{"formula": "Co2WSi3 (cobalt tungsten silicide)", "sg": "P-4m2, no. 115", "case": "ε_biax = +1.6% in the (001) plane, all other strains zero", "xc": "DFT-r2SCAN", "energy relative to the unstrained structure [meV atom⁻¹]": 10.15, "⟨σ_∥⟩ (tension positive) [GPa]": 7.425}
{"formula": "Ga3Al5PAs7", "sg": "Pm, no. 6", "case": "+1.6% [001] uniaxial strain", "xc": "PET-OMAD-S (machine-learned potential)", "energy relative to the unstrained structure [meV atom⁻¹]": 2.035, "uniaxial normal stress (compression negative) [GPa]": 1.798}
{"formula": "In2GaAlO6 (indium gallium aluminum oxide)", "sg": "Cm, no. 8", "case": "(010) biaxial strain, ε = +0.5%", "xc": "DFT-PBEsol", "energy relative to the unstrained structure [meV atom⁻¹]": 0.413, "⟨σ_∥⟩ (tension positive) [GPa]": 1.446}
{"formula": "Rh8Ge", "sg": "I4/mmm", "case": "+1.5% biaxial strain in the (110) plane", "xc": "CHGNet 0.3.0 (machine-learned potential)", "energy relative to the unstrained structure [meV atom⁻¹]": 2.320, "⟨σ_∥⟩ (tension positive) [GPa]": 1.762}
{"formula": "Si5Ge4Sn", "sg": "Imm2", "case": "+2.4% uniaxial strain along [001], other dimensions held", "xc": "DFT-r2SCAN", "energy relative to the unstrained structure [meV atom⁻¹]": 5.259, "uniaxial normal stress (compression negative) [GPa]": 3.227}
{"formula": "SnGeSe2", "sg": "C2/m, no. 12", "case": "+2% [0001] uniaxial strain, lateral dimensions fixed", "xc": "TM", "energy relative to the unstrained structure [meV atom⁻¹]": 2.422, "uniaxial normal stress (compression negative) [GPa]": 1.805}
{"formula": "Ba6MoWO12 (barium molybdenum tungsten oxide)", "sg": "R-3, no. 148", "case": "(10-10) biaxial strain, ε = +1%", "xc": "DFT-r2SCAN", "energy relative to the unstrained structure [meV atom⁻¹]": 1.199, "⟨σ_∥⟩ (tension positive) [GPa]": 1.184}
{"formula": "Hg5SSeTe3", "sg": "R3m, no. 160", "case": "(0001) biaxial strain, ε = -0.8%", "xc": "DFT-PBEsol", "energy relative to the unstrained structure [meV atom⁻¹]": 0.999, "⟨σ_∥⟩ (tension positive) [GPa]": -0.621}
{"formula": "PdPbI6 (palladium lead iodide)", "sg": "R-3m, no. 166", "case": "(0001) biaxial strain, ε = +0.75%", "xc": "PET-MAD-S 1.6 (machine-learned potential)", "energy relative to the unstrained structure [meV atom⁻¹]": 0.274, "⟨σ_∥⟩ (tension positive) [GPa]": 0.141}
{"formula": "CrPt5 intermetallic", "sg": "P4/mmm, no. 123", "case": "(001) biaxial strain, ε = -1%", "xc": "PET-OMat-S (machine-learned potential)", "energy relative to the unstrained structure [meV atom⁻¹]": 2.486, "⟨σ_∥⟩ (tension positive) [GPa]": -2.770}
{"formula": "Mn4Co8ZnIn3 intermetallic", "sg": "Pm-3m, no. 221", "case": "(110) biaxial strain, ε = -1%", "xc": "PET-OMat-S (machine-learned potential)", "energy relative to the unstrained structure [meV atom⁻¹]": 2.397, "⟨σ_∥⟩ (tension positive) [GPa]": -3.074}
{"formula": "Mg2HfPb intermetallic", "sg": "P4/mmm, no. 123", "case": "sheared by +4.5% between the [100] and [001] axes", "xc": "PET-OMAD-S (machine-learned potential)", "energy relative to the unstrained structure [meV atom⁻¹]": 5.656, "σ_shear [GPa]": 1.828}
{"formula": "La2NiCuSi4 (lanthanum nickel copper silicide)", "sg": "Amm2, no. 38", "case": "(001) biaxial strain, ε = +2.4%", "xc": "MACE-MPA-0 (machine-learned potential)", "energy relative to the unstrained structure [meV atom⁻¹]": 9.547, "⟨σ_∥⟩ (tension positive) [GPa]": 3.373}
{"formula": "BaPb3 intermetallic", "sg": "R-3m, no. 166", "case": "+0.75% [0001] uniaxial strain", "xc": "DFT-PBEsol", "remark": "doubtful", "energy relative to the unstrained structure [meV atom⁻¹]": 0.313}
{"formula": "Pt7Cu", "sg": "Fm-3m", "case": "+3% biaxial strain in the (001) plane", "xc": "GFN1-xTB (tight binding)", "energy relative to the unstrained structure [meV atom⁻¹]": 9.734, "⟨σ_∥⟩ (tension positive) [GPa]": 2.258}
{"formula": "Cs2PdF3Br", "sg": "Amm2, no. 38", "case": "ε_biax = -2.25% in the (001) plane, all other strains zero", "xc": "SevenNet-0+D3(BJ) (machine-learned potential)", "energy relative to the unstrained structure [meV atom⁻¹]": 3.916, "⟨σ_∥⟩ (tension positive) [GPa]": -1.096}
{"formula": "La2Ni4InSi3 (lanthanum nickel indium silicide)", "sg": "P-4m2, no. 115", "case": "-4.5% [100] uniaxial strain", "xc": "CHGNet 0.3.0 (machine-learned potential)", "energy relative to the unstrained structure [meV atom⁻¹]": 5.008, "uniaxial normal stress (compression negative) [GPa]": -2.143}
{"formula": "HfSnSe4 (hafnium tin selenide)", "sg": "P-3m1, no. 164", "case": "(0001) biaxial strain, ε = +2%", "xc": "r2SCAN+rVV10", "energy relative to the unstrained structure [meV atom⁻¹]": 8.821, "⟨σ_∥⟩ (tension positive) [GPa]": 2.653}
{"formula": "ZrTi3O8 (zirconium titanium oxide)", "sg": "Pm, no. 6", "case": "+1.2% [010] uniaxial strain", "xc": "PET-MAD-S 1.6 (machine-learned potential)", "energy relative to the unstrained structure [meV atom⁻¹]": 1.740, "uniaxial normal stress (compression negative) [GPa]": 3.806}
{"formula": "Mn2Al3Ga3 intermetallic", "sg": "C222, no. 21", "case": "(001) biaxial strain, ε = -2.4%", "xc": "PET-OMat-S (machine-learned potential)", "energy relative to the unstrained structure [meV atom⁻¹]": 11.57, "⟨σ_∥⟩ (tension positive) [GPa]": -5.387}
{"formula": "Y4Ir3Au", "sg": "P4/mmm", "case": "+1% uniaxial strain along [100]", "xc": "MACE-MPA-0 (machine-learned potential)", "energy relative to the unstrained structure [meV atom⁻¹]": 0.445, "uniaxial normal stress (compression negative) [GPa]": 0.680}
{"formula": "SiSn", "sg": "P6_3mc, no. 186", "case": "(0001) biaxial strain, ε = +2%", "xc": "DFT-PBEsol", "energy relative to the unstrained structure [meV atom⁻¹]": 8.794, "⟨σ_∥⟩ (tension positive) [GPa]": 2.630}
{"formula": "In5GaP6 (indium gallium phosphide)", "sg": "P3m1, no. 156", "case": "(0001) biaxial strain, ε = +1%", "xc": "DFT-r2SCAN", "energy relative to the unstrained structure [meV atom⁻¹]": 2.112, "⟨σ_∥⟩ (tension positive) [GPa]": 1.424}
{"formula": "SiGe4C3", "sg": "I-42m, no. 121", "case": "(100) biaxial strain, ε = +4.5%", "xc": "DFT-PBEsol", "energy relative to the unstrained structure [meV atom⁻¹]": 43.57, "⟨σ_∥⟩ (tension positive) [GPa]": 10.48}